Computed values

Task: estimate the rVV10 result for Re substituting for Sn in 2H-SnS2 [P-3m1] (1 in 9) (remark: doubtful: the moment doesn't fit the electron count, so bands are partly filled on this k-mesh).
Answer: net μ_spin per cell 2.407 Bohr magnetons and highest spin magnetic moment among all atomic sites 1.245 Bohr magnetons

Q: What does TASK give for sulfur incorporated on the oxygen sublattice (site 3 of 4) in triclinic Rb4CuSi2O7 [P-1, no. 2] (substitution level 1/14)?
A: The net μ_spin per cell is 1.993 Bohr magnetons and the highest spin magnetic moment among all atomic sites is 0.583 Bohr magnetons.

Task: estimate the r²SCAN result for lithium incorporated on the iron sublattice in alpha-bismuth ferrite (substitution level 1/8).
Answer: net μ_spin per cell 3 Bohr magnetons and highest spin magnetic moment among all atomic sites 3.876 Bohr magnetons

Task: estimate the r²SCAN result for chromium incorporated on the nickel sublattice in inverse spinel nickel ferrite [Imma, no. 74] (substitution level 1/4).
Answer: net μ_spin per cell 48 Bohr magnetons and highest spin magnetic moment among all atomic sites 4.005 Bohr magnetons

Q: What does TM give for a neutral indium vacancy (site 7 of 7) in monoclinic In7P2Sb5 [Cm, no. 8] (42 atoms per supercell) (remark: doubtful)?
A: The net μ_spin per cell is 1 Bohr magnetons.

Q: What does r2SCAN+D4 give for a neutral magnesium vacancy (site 2 of 2) in tetragonal magnesium cadmium zinc selenide Mg3Cd3Zn2Se8 [P-4, no. 81] (32 atoms per supercell) (remark: doubtful: the moment doesn't fit the electron count, so bands are partly filled on this k-mesh)?
A: The net μ_spin per cell is 1.876 Bohr magnetons and the highest spin magnetic moment among all atomic sites is 0.281 Bohr magnetons.

Task: estimate the GGA-PBEsol result for lead incorporated on the silver sublattice in a sheet of silver hafnium chloride Ag2HfCl6 (substitution level 1/8) (remark: doubtful).
Answer: net μ_spin per cell 0.500 Bohr magnetons and highest spin magnetic moment among all atomic sites 0.064 Bohr magnetons

Q: What does r2SCAN+D3(BJ)-ATM give for rhodium incorporated on the silicon sublattice in zircon-type ZrSiO4 (substitution level 1/6)?
A: The net μ_spin per cell is 1 Bohr magnetons and the highest spin magnetic moment among all atomic sites is 0.504 Bohr magnetons.

Task: estimate the r²SCAN result for a neutral Y-on-Zn antisite in YInZnS3 [Cmcm] (36-atom cell) (remark: doubtful: two programs disagree under PBEsol).
Answer: net μ_spin per cell 1 Bohr magnetons

Task: estimate the GGA-PBEsol result for antimony incorporated on the sulfur sublattice (site 1 of 3) in orthorhombic copper thiophosphate [Pmn21, no. 31] (substitution level 1/16) (remark: doubtful: the moment doesn't fit the electron count, so bands are partly filled on this k-mesh).
Answer: net μ_spin per cell 0.778 Bohr magnetons and highest spin magnetic moment among all atomic sites 0.125 Bohr magnetons

Q: What does GGA-PBEsol give for bismuth incorporated on the tellurium sublattice (site 2 of 2) in rhombohedral TaTe2H [R3m, no. 160] (substitution level 1/32) (remark: doubtful: the moment doesn't fit the electron count, so bands are partly filled on this k-mesh)?
A: The net μ_spin per cell is 0.500 Bohr magnetons and the highest spin magnetic moment among all atomic sites is 0.148 Bohr magnetons.

Q: What does vdW-DF-cx give for lithium incorporated on the zirconium sublattice (8-fold site) in tetragonal Zr3GeO8 [I-42m, no. 121] (substitution level 1/6)?
A: The net μ_spin per cell is 3 Bohr magnetons and the highest spin magnetic moment among all atomic sites is 0.488 Bohr magnetons.

Task: estimate the AM05 result for iridium incorporated on the magnesium sublattice in wurtzite magnesium selenide (doped with 6.25% iridium).
Answer: net μ_spin per cell 3.001 Bohr magnetons and highest spin magnetic moment among all atomic sites 1.694 Bohr magnetons

Task: estimate the r²SCAN result for nitrogen incorporated on the oxygen sublattice (site 6 of 7) in triclinic lanthanum tantalum oxide La3TaO7 [P-1, no. 2] (substitution level 1/28).
Answer: net μ_spin per cell 1 Bohr magnetons

Task: estimate the LDA result for indium incorporated on the lead sublattice in orthorhombic PbClBr [Pnma, no. 62] (substitution level 1/8).
Answer: net μ_spin per cell 1 Bohr magnetons and highest spin magnetic moment among all atomic sites 0.343 Bohr magnetons

Q: What does r²SCAN give for a neutral interstitial hydrogen atom in monoclinic PbP2O6 [P21/c, no. 14] (72 atoms per supercell)?
A: The net μ_spin per cell is 1 Bohr magnetons and the highest spin magnetic moment among all atomic sites is 0.226 Bohr magnetons.